Calculations on GaAlAs2:Be (P-4m2, [Be] = 3.4×10²⁰ cm⁻³, 3.12% of Al sites) (ordered alloy, periodic array of neutral dopants, at the undoped r2SCAN lattice, no spin-orbit coupling) with r2SCAN (remark: the same calculation in HSE06 missed its lab check) yield a calculated change in Eg with doping (host-like valence edge to host-like conduction edge) of -0.023 eV.

With LAK on r2SCAN geometries, we obtain for substitutionally I-doped w-CdS (P6_3mc), I on 6.25% of the S sites, 1.2×10²¹ cm⁻³ (periodic array of neutral dopants, at the undoped r2SCAN+rVV10 lattice, no spin-orbit coupling) (remark: the same calculation in HSE06 missed its lab check) a calculated change in Eg with doping (host-like valence edge to host-like conduction edge) of -0.009 eV.

Calculations on Ce-doped Zn2SnO4 (P4122) with 3.12% of the Zn sites substituted (7.7×10²⁰ cm⁻³) (periodic array of neutral dopants, site beside 4 O, at the undoped r2SCAN lattice, no spin-orbit coupling) with LAK on r2SCAN geometries (remark: the same calculation in HSE06 missed its lab check; the relaxation didn't fully converge) yield a calculated change in Eg with doping (host-like valence edge to host-like conduction edge) of 0.080 eV.

With LAK on r2SCAN geometries, we obtain for GaAs (F-43m) with Y on 3.12% of the Ga sites (6.9×10²⁰ cm⁻³) (periodic array of neutral dopants, at the undoped r2SCAN lattice, no spin-orbit coupling) (remark: the same calculation in HSE06 missed its lab check) a calculated change in Eg with doping (host-like valence edge to host-like conduction edge) of 0.068 eV.

With r2SCAN, we obtain for F-43m GaSb containing 5.5×10²⁰ cm⁻³ of Se_Sb defects (3.12% of Sb sites) (periodic array of neutral dopants, at the undoped r2SCAN+rVV10 lattice, no spin-orbit coupling) (remark: the same calculation in HSE06 missed its lab check) a calculated change in Eg with doping (host-like valence edge to host-like conduction edge) of -0.066 eV.

With r2SCAN, we obtain for F-43m InSb containing 9.0×10²⁰ cm⁻³ of N_Sb defects (6.25% of Sb sites) (periodic array of neutral dopants, at the undoped r2SCAN+rVV10 lattice, no spin-orbit coupling) (remark: the same calculation in HSE06 missed its lab check; the doped cell's gap is inverted; the doped cell is a semimetal) a calculated change in Eg with doping (host-like valence edge to host-like conduction edge) of -0.712 eV.

Calculations on O-doped 3C-SiC (F-43m) with 6.25% of the Si sites substituted (3.0×10²¹ cm⁻³) (periodic array of neutral dopants, at the undoped r2SCAN lattice, site symmetry mm2, no spin-orbit coupling) with TASK on r2SCAN geometries (remark: not checked against measurements; other states lie between the host-like edges) yield a calculated change in Eg with doping (host-like valence edge to host-like conduction edge) of 0.458 eV.

Calculations on β-Ga2O3 (C2/m) with Ce on 1.67% of the Ga sites (6.3×10²⁰ cm⁻³) (periodic array of neutral dopants, site beside 6 O, at the undoped r2SCAN lattice, no spin-orbit coupling) with LAK on r2SCAN geometries (remark: the same calculation in HSE06 missed its lab check; dopant states pin the Fermi level, so the carrier count is an estimate) yield a calculated change in Eg with doping (host-like valence edge to host-like conduction edge) of 0.077 eV.

Calculations on ZnSe (F-43m) with N on 1.56% of the Se sites (3.4×10²⁰ cm⁻³) (periodic array of neutral dopants, at the undoped r2SCAN lattice, no spin-orbit coupling) with LAK on r2SCAN geometries (remark: the same calculation in HSE06 missed its lab check) yield a calculated change in Eg with doping (host-like valence edge to host-like conduction edge) of -0.092 eV.

Calculations on P-4m2 InAlP2 doped with 1.4×10^21 cm^-3 Te on P sites (6.25% substitution) (ordered alloy, periodic array of neutral dopants, at the undoped r2SCAN lattice, no spin-orbit coupling) with r2SCAN (remark: the same calculation in HSE06 missed its lab check) yield a calculated change in Eg with doping (host-like valence edge to host-like conduction edge) of -0.060 eV.

With HSE06 on r2SCAN geometries, we obtain for hexagonal SiC (4H, P6₃mc) containing 7.6×10²⁰ Mg atoms/cm³ in place of 1.56% of the Si atoms (periodic array of neutral dopants, site beside 4 C (quasi-cubic), at the undoped r2SCAN lattice, site symmetry 3m, no spin-orbit coupling) (remark: not checked against measurements; another form is close in energy, and other methods may prefer it; other states lie between the host-like edges) a calculated change in Eg with doping (host-like valence edge to host-like conduction edge) of 0.064 eV and a calculated minimum filled-to-empty band gap E_gap of the doped material across the Brillouin-zone sampling points of 0.002 eV.

With LAK on r2SCAN geometries, we obtain for rutile GeO2 (P42/mnm) with Zr at 6.25% of the Ge positions and a dopant density of 2.2 × 10²¹ /cm³ (periodic array of neutral dopants, at the undoped r2SCAN lattice, no spin-orbit coupling) (remark: the same calculation in HSE06 missed its lab check) a calculated change in Eg with doping (host-like valence edge to host-like conduction edge) of 0.343 eV.

With TASK on r2SCAN geometries, we obtain for F-43m AlP containing 7.6×10²⁰ cm⁻³ of Mg_Al defects (3.12% of Al sites) (periodic array of neutral dopants, at the undoped r2SCAN lattice, no spin-orbit coupling) (remark: the same calculation in HSE06 missed its lab check) a calculated change in Eg with doping (host-like valence edge to host-like conduction edge) of -0.034 eV.

Calculations on GaAs (F-43m) with 6.25% of the Ga atoms replaced by Ca (1.4×10²¹ cm⁻³) (periodic array of neutral dopants, at the undoped r2SCAN lattice, no spin-orbit coupling) with LAK on r2SCAN geometries (remark: the same calculation in HSE06 missed its lab check) yield a calculated change in Eg with doping (host-like valence edge to host-like conduction edge) of 0.017 eV.

With TASK on r2SCAN geometries, we obtain for AlAs (F-43m) with Si on 6.25% of the Al sites (1.4×10²¹ cm⁻³) (periodic array of neutral dopants, at the undoped r2SCAN lattice, no spin-orbit coupling) (remark: the same calculation in HSE06 missed its lab check) a calculated change in Eg with doping (host-like valence edge to host-like conduction edge) of -0.103 eV.

Calculations on ZnSe (F-43m) with Na on 1.56% of the Zn sites (3.4×10²⁰ cm⁻³) (periodic array of neutral dopants, at the undoped r2SCAN lattice, no spin-orbit coupling) with TASK on r2SCAN geometries (remark: the same calculation in HSE06 missed its lab check) yield a calculated change in Eg with doping (host-like valence edge to host-like conduction edge) of -0.004 eV.

Calculations on F-43m AlP containing 3.8×10²⁰ cm⁻³ of O_P defects (1.56% of P sites) (periodic array of neutral dopants, at the undoped r2SCAN lattice, site symmetry 3m, no spin-orbit coupling) with r2SCAN (remark: not checked against measurements; other states lie between the host-like edges) yield a calculated change in Eg with doping (host-like valence edge to host-like conduction edge) of 0.018 eV.

With TASK on r2SCAN geometries, we obtain for Zn2SnO4 (P4122) with Ge on 6.25% of the Sn sites (7.7×10²⁰ cm⁻³) (periodic array of neutral dopants, at the undoped r2SCAN lattice, no spin-orbit coupling) (remark: the same calculation in HSE06 missed its lab check) a calculated change in Eg with doping (host-like valence edge to host-like conduction edge) of -0.008 eV.

With r2SCAN, we obtain for ZnO in the P63mc structure containing 5.9×10²⁰ yttrium impurities per cubic centimeter on 1.39% of the zinc lattice positions (periodic array of neutral dopants, at the undoped r2SCAN lattice, no spin-orbit coupling) (remark: the same calculation in HSE06 missed its lab check) a calculated change in Eg with doping (host-like valence edge to host-like conduction edge) of 0.023 eV.

With LAK on r2SCAN geometries, we obtain for F-43m GaP containing 3.9×10²⁰ cm⁻³ of S_P defects (1.56% of P sites) (periodic array of neutral dopants, at the undoped r2SCAN lattice, no spin-orbit coupling) (remark: the same calculation in HSE06 missed its lab check) a calculated change in Eg with doping (host-like valence edge to host-like conduction edge) of -0.008 eV.

With TASK on r2SCAN geometries, we obtain for InGaZnO4 (R3m) containing 1.4×10²¹ cm⁻³ of Se_Ga defects (11.1% of Ga sites) (crystal with Ga and Zn in separate layers, periodic array of neutral dopants, at the undoped r2SCAN lattice, site symmetry m, no spin-orbit coupling) (remark: not checked against measurements; another form is close in energy, and other methods may prefer it; other states lie between the host-like edges) a calculated change in Eg with doping (host-like valence edge to host-like conduction edge) of 0.349 eV.

Calculations on cubic BN (F-43m) with Mg on 6.25% of the B sites (5.3×10²¹ cm⁻³) (periodic array of neutral dopants, at the undoped r2SCAN lattice, no spin-orbit coupling) with HSE06 on r2SCAN geometries (remark: this method missed its lab check) yield a calculated change in Eg with doping (host-like valence edge to host-like conduction edge) of -0.412 eV.

With TASK on r2SCAN geometries, we obtain for the P63mc phase of GaN incorporating 2.7×10²¹ Al atoms per cm³ in place of 6.25% of its Ga atoms (periodic array of neutral dopants, at the undoped r2SCAN lattice, no spin-orbit coupling) (remark: the same calculation in HSE06 missed its lab check) a calculated change in Eg with doping (host-like valence edge to host-like conduction edge) of 0.111 eV.

With TASK on r2SCAN+rVV10 geometries, we obtain for Sb-doped 2H-WS2 (P63/mmc, 6.25% of S sites substituted, 2.3×10²¹ cm⁻³) (bulk layered crystal, periodic array of neutral dopants, at the undoped r2SCAN+rVV10 lattice, no spin-orbit coupling) (remark: not checked against measurements; its carriers are neither clearly free nor bound) a calculated change in Eg with doping (host-like valence edge to host-like conduction edge) of -0.202 eV.